{"formula": "melt-quenched amorphous InGaZnO4 (quench rate 3 K/ps)", "case": "O atom (bonded to 1 In, 1 Ga and 1 Zn at 1.89 to 2.16 Å), defect-free, quenched sample 8", "xc": "DFT-r2SCAN", "remark": "such values missed their lab check; a learned potential made the glass; the sign means little, as η is near 1", "quadrupole coupling C_Q of ¹⁷O [MHz]": 4.06, "field-gradient asymmetry η": 0.95}
{"formula": "amorphous In-Ga-Zn oxide (In:Ga:Zn = 2:1:2)", "case": "O atom (bonded to 1 Ga and 3 Zn; 2.48 Å from the defect) at an O vacancy (charge +2; the missing O was bonded to 1 Ga and 3 Zn; nearest metals Ga at 2.1 Å, Zn at 2.2 Å, Zn at 2.3 Å, Zn at 2.7 Å and Zn at 3.2 Å)", "xc": "LAK on r2SCAN geometries", "remark": "such values missed their lab check; a learned potential made the glass; includes a lasting rearrangement of the glass", "quadrupole coupling C_Q of ¹⁷O [MHz]": -2.55}
{"formula": "a-InGaZnO (In:Ga:Zn = 5:1:3)", "case": "O atom (bonded to 4 In at 2.12 to 2.17 Å), defect-free, quenched sample 4", "xc": "HSE06 on r2SCAN geometries", "remark": "such values missed their lab check; a learned potential made the glass", "quadrupole coupling C_Q of ¹⁷O [MHz]": -1.44}
{"formula": "In-Zn-O in the amorphous phase (In:Zn at. ratio 1:1)", "case": "O atom (of a hydroxyl; neighbours Zn at 2.08 Å (which has 4 O), Zn at 2.08 Å (4 O), Zn at 2.23 Å (4 O); H at 0.971 Å; 0.97 Å from the defect) at interstitial H (charge +1; as a hydroxyl; nearest metals Zn at 2.5 Å, Zn at 2.6 Å, Zn at 2.6 Å, Zn at 2.7 Å and Zn at 2.7 Å)", "xc": "HSE06 on r2SCAN geometries", "remark": "such values missed their lab check; a learned potential made the glass; the structure isn't a minimum in HSE06; includes a lasting rearrangement of the glass", "quadrupole coupling C_Q of ¹⁷O [MHz]": -5.73, "field-gradient asymmetry η": 0.38}
{"formula": "a-InGaZnO (In:Ga:Zn = 4:1:1)", "case": "O atom (bonded to 3 In and 1 Zn; 2.63 Å from the defect) at an O vacancy holding two H (charge +2; as one H on metal and a hydroxyl; the missing O was bonded to 3 In and 1 Zn; nearest metals Zn at 1.9 Å, In at 2.1 Å, In at 2.2 Å, In at 2.4 Å and In at 3.6 Å)", "xc": "HSE06 on r2SCAN geometries", "remark": "such values missed their lab check; a learned potential made the glass", "quadrupole coupling C_Q of ¹⁷O [MHz]": 5.39}
{"formula": "Ga-Zn-O in the amorphous phase (Ga:Zn at. ratio 5:1)", "case": "O atom (bonded to 3 Ga at 1.88 to 1.97 Å), defect-free, quenched sample 1", "xc": "DFT-r2SCAN", "remark": "such values missed their lab check; a learned potential made the glass", "quadrupole coupling C_Q of ¹⁷O [MHz]": 4.90, "field-gradient asymmetry η": 0.41}
{"formula": "In-Zn-O in the amorphous phase (In:Zn at. ratio 1:2)", "case": "O atom (bonded to 4 In; 2.64 Å from the defect) at an O vacancy (charge 0; the missing O was bonded to 2 In and 2 Zn; nearest metals In at 1.5 Å, Zn at 1.9 Å, In at 2.6 Å, Zn at 3.0 Å and Zn at 3.0 Å)", "xc": "LAK on r2SCAN geometries", "remark": "such values missed their lab check; a learned potential made the glass", "quadrupole coupling C_Q of ¹⁷O [MHz]": 3.10}
{"formula": "amorphous In-Ga-Zn oxide (In:Ga:Zn = 1:2:1)", "case": "O atom (bonded to 2 In and 2 Ga; 3.11 Å from the defect) at an O vacancy (charge 0; the missing O was bonded to 3 Ga; nearest metals Ga at 1.6 Å, Ga at 1.6 Å, Ga at 2.4 Å, Ga at 3.2 Å and Zn at 3.4 Å)", "xc": "LAK on r2SCAN geometries", "remark": "such values missed their lab check; a learned potential made the glass", "quadrupole coupling C_Q of ¹⁷O [MHz]": -3.34}
{"formula": "a-InGaZnO (In:Ga:Zn = 2:1:1)", "case": "O atom (bonded to 2 In and 2 Zn; 2.76 Å from the defect) at an O vacancy (charge +2; the missing O was bonded to 2 In, 1 Ga and 1 Zn; nearest metals Zn at 2.2 Å, Ga at 2.4 Å, In at 2.4 Å, In at 2.6 Å and Zn at 3.5 Å)", "xc": "DFT-r2SCAN", "remark": "such values missed their lab check; a learned potential made the glass", "quadrupole coupling C_Q of ¹⁷O [MHz]": 1.71, "field-gradient asymmetry η": 0.50}
{"formula": "In-Ga-O in the amorphous phase (In:Ga at. ratio 1:1)", "case": "O atom (bonded to 3 In and 1 Ga; 3.45 Å from the defect) at an O vacancy holding one H (charge -1; as H on metal; the missing O was bonded to 3 In; nearest metals In at 1.7 Å, In at 1.9 Å, In at 2.4 Å, Ga at 3.4 Å and In at 3.4 Å)", "xc": "HSE06 on r2SCAN geometries", "remark": "such values missed their lab check; a learned potential made the glass; metals trap two of the electrons, and in HSE06 such forms are almost never as stable as charge +1", "quadrupole coupling C_Q of ¹⁷O [MHz]": 3.21}
{"formula": "amorphous In2O3", "case": "O atom (bonded to 4 In; 3.69 Å from the defect) at an O vacancy (charge 0; the missing O was bonded to 3 In; nearest metals In at 1.5 Å, In at 1.8 Å, In at 3.0 Å, In at 3.6 Å and In at 3.7 Å)", "xc": "LAK on r2SCAN geometries", "remark": "such values missed their lab check; a learned potential made the glass; the sign means little, as η is near 1", "quadrupole coupling C_Q of ¹⁷O [MHz]": 2.94}
{"formula": "amorphous In-Ga oxide (In:Ga = 3:1)", "case": "O atom (bonded to 1 In and 2 Ga; to 2 In and 1 Ga without the defect; 2.92 Å from the defect) at interstitial H (charge -1; as a hydroxyl; nearest metals Ga at 2.5 Å, In at 2.6 Å, In at 2.9 Å, Ga at 3.0 Å and In at 3.1 Å)", "xc": "HSE06 on r2SCAN geometries", "remark": "such values missed their lab check; a learned potential made the glass; metals trap two of the electrons, and in HSE06 such forms are almost never as stable as charge +1", "quadrupole coupling C_Q of ¹⁷O [MHz]": 5.74}
{"formula": "In-Zn-O in the amorphous phase (In:Zn at. ratio 1:3)", "case": "O atom (bonded to 4 Zn at 1.98 to 2.14 Å), defect-free, quenched sample 1", "xc": "DFT-r2SCAN", "remark": "such values missed their lab check; a learned potential made the glass", "quadrupole coupling C_Q of ¹⁷O [MHz]": -1.83, "field-gradient asymmetry η": 0.67}
{"formula": "amorphous In-Zn oxide (In:Zn = 2:1)", "case": "O atom (bonded to 4 In; 3.82 Å from the defect) at an O vacancy (charge +2; the missing O was bonded to 3 In; nearest metals In at 2.2 Å, In at 2.4 Å, In at 2.6 Å, In at 3.2 Å and Zn at 3.3 Å)", "xc": "HSE06 on r2SCAN geometries", "remark": "such values missed their lab check; a learned potential made the glass", "quadrupole coupling C_Q of ¹⁷O [MHz]": 1.94}
{"formula": "amorphous In-Ga-Zn oxide (In:Ga:Zn = 1:4:1)", "case": "O atom (of a hydroxyl; neighbours Ga at 1.85 Å (which has 4 O), In at 2.22 Å (6 O); H at 0.969 Å; 0.97 Å from the defect) at interstitial H (charge +1; as a hydroxyl; nearest metals Ga at 2.5 Å, In at 2.7 Å, Ga at 2.8 Å, In at 3.1 Å and Ga at 3.2 Å)", "xc": "LAK on r2SCAN geometries", "remark": "such values missed their lab check; a learned potential made the glass; the sign means little, as η is near 1", "quadrupole coupling C_Q of ¹⁷O [MHz]": 6.98, "field-gradient asymmetry η": 0.99}
{"formula": "a-InGaZnO (In:Ga:Zn = 2:2:1)", "case": "O atom (bonded to 2 In and 2 Ga at 1.82 to 2.26 Å), defect-free, quenched sample 5", "xc": "LAK on r2SCAN geometries", "remark": "such values missed their lab check; a learned potential made the glass", "quadrupole coupling C_Q of ¹⁷O [MHz]": -2.82}
{"formula": "a-InGaZnO (In:Ga:Zn = 1:3:6)", "case": "O atom (bonded to 1 In, 1 Ga and 2 Zn; 3.13 Å from the defect) at interstitial H (charge -1; as a hydroxyl; nearest metals Zn at 2.5 Å, Zn at 2.6 Å, Zn at 2.7 Å, Ga at 2.8 Å and Ga at 2.8 Å)", "xc": "HSE06 on r2SCAN geometries", "remark": "such values missed their lab check; a learned potential made the glass; metals trap two of the electrons, and in HSE06 such forms are almost never as stable as charge +1", "quadrupole coupling C_Q of ¹⁷O [MHz]": 3.25}
{"formula": "amorphous In-Ga-Zn oxide (In:Ga:Zn = 1:1:4)", "case": "O atom (bonded to 3 Zn; 3.20 Å from the defect) at an O vacancy holding one H (charge +1; as H on metal; the missing O was bonded to 1 In and 3 Zn; nearest metals Zn at 1.7 Å, Zn at 1.9 Å, In at 2.2 Å, Zn at 2.5 Å and Ga at 3.6 Å)", "xc": "LAK on r2SCAN geometries", "remark": "such values missed their lab check; a learned potential made the glass", "quadrupole coupling C_Q of ¹⁷O [MHz]": 4.08}
{"formula": "Ga-Zn-O in the amorphous phase (Ga:Zn at. ratio 1:2)", "case": "O atom (bonded to 1 Ga and 2 Zn; to 2 Ga and 2 Zn without the defect; 3.09 Å from the defect) at interstitial H (charge -1; as H on metal; nearest metals Zn at 1.6 Å, Zn at 1.8 Å, Ga at 2.8 Å, Ga at 2.9 Å and Ga at 3.1 Å)", "xc": "DFT-r2SCAN", "remark": "such values missed their lab check; a learned potential made the glass; usually not the lowest form at this charge", "quadrupole coupling C_Q of ¹⁷O [MHz]": -3.33, "field-gradient asymmetry η": 0.24}
{"formula": "amorphous In-Ga-Zn oxide (In:Ga:Zn = 2:1:3)", "case": "O atom (bonded to 1 In and 3 Zn at 1.91 to 2.20 Å), defect-free, quenched sample 2", "xc": "DFT-r2SCAN", "remark": "such values missed their lab check; a learned potential made the glass", "quadrupole coupling C_Q of ¹⁷O [MHz]": 3.22, "field-gradient asymmetry η": 0.52}
{"formula": "a-InGaZnO (In:Ga:Zn = 4:2:3)", "case": "O atom (bonded to 1 In and 2 Ga at 1.82 to 2.09 Å), defect-free, quenched sample 5", "xc": "DFT-r2SCAN", "remark": "such values missed their lab check; a learned potential made the glass", "quadrupole coupling C_Q of ¹⁷O [MHz]": 5.74, "field-gradient asymmetry η": 0.30}
{"formula": "In-Ga-O in the amorphous phase (In:Ga at. ratio 1:2)", "case": "O atom (bonded to 2 In and 2 Ga; 3.32 Å from the defect) at an O vacancy (charge +2; the missing O was bonded to 1 In and 2 Ga; nearest metals Ga at 2.1 Å, In at 2.1 Å, Ga at 2.2 Å, Ga at 2.6 Å and Ga at 3.4 Å)", "xc": "DFT-r2SCAN", "remark": "such values missed their lab check; a learned potential made the glass; includes a lasting rearrangement of the glass", "quadrupole coupling C_Q of ¹⁷O [MHz]": -3.62, "field-gradient asymmetry η": 0.70}
{"formula": "a-InGaZnO (In:Ga:Zn = 3:2:1)", "case": "O atom (bonded to 2 In and 1 Ga; 2.77 Å from the defect) at interstitial H (charge -1; as H on metal; nearest metals Zn at 1.8 Å, In at 1.9 Å, Ga at 2.9 Å, Zn at 3.1 Å and In at 3.1 Å)", "xc": "DFT-r2SCAN", "remark": "such values missed their lab check; a learned potential made the glass; usually not the lowest form at this charge", "quadrupole coupling C_Q of ¹⁷O [MHz]": 5.03, "field-gradient asymmetry η": 0.34}
{"formula": "Ga-Zn-O in the amorphous phase (Ga:Zn at. ratio 2:1)", "case": "O atom (bonded to 2 Ga and 2 Zn; 3.81 Å from the defect) at an O vacancy holding one H (charge -1; as H on metal; the missing O was bonded to 3 Ga; nearest metals Ga at 1.4 Å, Ga at 1.6 Å, Ga at 2.2 Å, Ga at 3.4 Å and Zn at 3.4 Å)", "xc": "DFT-r2SCAN", "remark": "such values missed their lab check; a learned potential made the glass; metals trap two of the electrons, and in HSE06 such forms are almost never as stable as charge +1", "quadrupole coupling C_Q of ¹⁷O [MHz]": 3.76, "field-gradient asymmetry η": 0.71}